Computed values

ωB97M(2)//PBE0-D3(BJ) predicts that the gas-phase reaction AlEt3(OMe2) → AlEt3 + Me2O (remark: this method missed its lab check) has a reaction enthalpy for bond cleavage at 298 K of 83.8 kJ/mol. scalar-relativistic r2SCAN gives the Zr–Ta pair (neutral atoms, isolated) (most stable electronic state found) a ΔE from the lowest to the next-lowest electronic configuration found at R = 1.6 Å of 0.14 eV, a ΔE from the lowest to the next-lowest electronic configuration found at R = 1.8 Å of 0.47 eV and a ΔE from the lowest to the next-lowest electronic configuration found at R = 2 Å of 0.29 eV. ωB97M-V/C-PCM//B3LYP-D4 gives the reaction of Si(NH₂)₂(SiH₃)(NHSiH₃) with H₂O in water to give SiH₃(NH₂) and Si(OH)(NH₂)₂(SiH₃) (purely implicit solvation in pure water, undissociated molecules at 1 M) (remark: checked against only a few measurements) a change in Gibbs energy on reaction at 25 °C of -43.3 kJ/mol. ωB97M-V//ωB97X-D3(BJ) gives the gas-phase dissociative electron attachment e⁻ + EtCOOH → CH2C(O)OH⁻ + CH3 (parent molecule: propionic acid) (remark: not checked against measurements) a reaction threshold energy from thermochemistry at 0 K of 1.94 eV. HSE06 on r2SCAN geometries gives a Ga atom (bonded to 4 O at 1.81 to 1.92 Å) in amorphous In-Ga-Zn oxide (In:Ga:Zn = 1:3:2) (defect-free, quenched sample 7) (remark: such values missed their lab check; a learned potential made the glass) a C_Q(⁷¹Ga) of 20.2 MHz. HSE06 ΔSCF on r2SCAN geometries gives a Zn atom (neighbours O at 1.83, 1.84 and 2.04 Å; nearest metal In at 2.90 Å; 2.4 Å from the defect) at an O vacancy (charge +2; the missing O was bonded to 1 Ga and 2 Zn; nearest metals Zn at 2.4 Å, Zn at 2.5 Å, Ga at 2.7 Å, In at 2.9 Å and Ga at 3.4 Å) in amorphous oxide with a metal composition of In:Ga:Zn = 5:1:3 (remark: not checked against measurements; a learned potential made the glass; without the cell's charged background, about 0.2 eV higher per unit of positive charge) a ΔBE(Zn 2p) relative to the Zn mean in the defect-free film of 0.92 eV. r2SCAN+rVV10//rev-vdW-DF2 gives atomic Br adsorbed on Si-terminated NbSi2(10-12) (remark: the same calculation in rev-vdW-DF2 missed its lab check) an adsorption energy (negative values indicate binding) of -3.37 eV and an E_f (vs. HBr(g), H₂(g)) of -1.68 eV. transition-state theory on rev-vdW-DF2 with r2SCAN+rVV10's prefactor gives one Ag adatom on Cl/Si(100)-(2×1) with Cl–Si–Si–Cl dimers (remark: the same calculation in r2SCAN+rVV10 missed its lab check on barriers) a hopping rate per path in the easiest direction at 25 °C of 2.1e+09 s⁻¹, a hopping rate per path in the easiest direction at 100 °C of 7.1e+09 s⁻¹ and a hopping rate per path in the easiest direction at 250 °C of 2.9e+10 s⁻¹.